DFT results

crystal; space group; theory; cohesive energy correction ΔE_coh from diffusion quantum Monte Carlo [eV per atom]
KMgP; P4/nmm; diffusion Monte Carlo on cohesion (with LDA's fixed nodes, against r²SCAN); -0.05
α-NaSbS₂; -; diffusion Monte Carlo on cohesion (with LDA's fixed nodes, against r²SCAN); 0.02
Al₂BeSiN₄; No. 121; diffusion Monte Carlo on cohesion (with LDA's fixed nodes, against r²SCAN); -0.01
body-centered cubic SeF₆; -; diffusion Monte Carlo on cohesion (with LDA's fixed nodes, against r²SCAN+rVV10); -0.12
AlSr₃Sb₃; No. 64; diffusion Monte Carlo on cohesion (with LDA's fixed nodes, against r²SCAN); -0.09
LiBSe₂; No. 122; diffusion Monte Carlo on cohesion (with LDA's fixed nodes, against r²SCAN); 0.02
SrAlSi5O2N7; P1; diffusion Monte Carlo on cohesion (with LDA's fixed nodes, against r²SCAN); 0.04
LiAsTeO₆; No. 163; diffusion Monte Carlo on cohesion (with LDA's fixed nodes, against r²SCAN); -0.12
LiAlSe2; Pna21; diffusion Monte Carlo on cohesion (with LDA's fixed nodes, against r²SCAN+rVV10); -0.04
alpha-AlF₃; No. 167; diffusion Monte Carlo on cohesion (with LDA's fixed nodes, against r²SCAN); 0.04
LiCN; No. 62; diffusion Monte Carlo on cohesion (with LDA's fixed nodes, against r²SCAN); 0.05
RbNaO₂H₂; No. 140; diffusion Monte Carlo on cohesion (with LDA's fixed nodes, against r²SCAN+rVV10); -0.03
Sc₂Ba₃O₆; No. 139; diffusion Monte Carlo on cohesion (with LDA's fixed nodes, against r²SCAN); -0.08
Al₂Mg₃Se₆; No. 146; diffusion Monte Carlo on cohesion (with LDA's fixed nodes, against r²SCAN+rVV10); -0.12
AlMgCaNaSi₄O₁₂; No. 5; diffusion Monte Carlo on cohesion (with LDA's fixed nodes, against r²SCAN); 0.01
BaAl(BO3)F2; P63/m; diffusion Monte Carlo on cohesion (with LDA's fixed nodes, against r²SCAN+rVV10); -0.08
AsSCl; No. 14; diffusion Monte Carlo on cohesion (with LDA's fixed nodes, against r²SCAN+rVV10); -0.13
benitoite-type BaSi₄O₉; -; diffusion Monte Carlo on cohesion (with LDA's fixed nodes, against r²SCAN); 0.02
K2SO4; Pnma; diffusion Monte Carlo on cohesion (with LDA's fixed nodes, against r²SCAN); -0.07
Mg₃CaO₄; No. 65; diffusion Monte Carlo on cohesion (with LDA's fixed nodes, against r²SCAN); -0.12
Sc₂OSe₂; No. 62; diffusion Monte Carlo on cohesion (with LDA's fixed nodes, against r²SCAN); -0.12
ZrNF; No. 14; diffusion Monte Carlo on cohesion (with LDA's fixed nodes, against r²SCAN); 0.11
K₃SiTe₃; No. 12; diffusion Monte Carlo on cohesion (with LDA's fixed nodes, against r²SCAN); 0.08
Be₂Si₂AsP₃; No. 5; diffusion Monte Carlo on cohesion (with LDA's fixed nodes, against r²SCAN); -0.08
CaNaCl₃; No. 148; diffusion Monte Carlo on cohesion (with LDA's fixed nodes, against r²SCAN+rVV10); -0.12
Ba3MgO4; Amm2; diffusion Monte Carlo on cohesion (with LDA's fixed nodes, against r²SCAN); -0.12
Al₅P₃Se₃; No. 25; diffusion Monte Carlo on cohesion (with LDA's fixed nodes, against r²SCAN+rVV10); -0.14
Ca4P2O; I4/mmm; diffusion Monte Carlo on cohesion (with LDA's fixed nodes, against r²SCAN); -0.18
Sr₃AsP₂; No. 189; diffusion Monte Carlo on cohesion (with LDA's fixed nodes, against r²SCAN); -0.14
BaSCl; No. 71; diffusion Monte Carlo on cohesion (with LDA's fixed nodes, against r²SCAN+rVV10); -0.13
orthorhombic SiP; No. 36; diffusion Monte Carlo on cohesion (with LDA's fixed nodes, against r²SCAN+rVV10); -0.18
Sr₂OCN₂; No. 15; diffusion Monte Carlo on cohesion (with LDA's fixed nodes, against r²SCAN); -0.08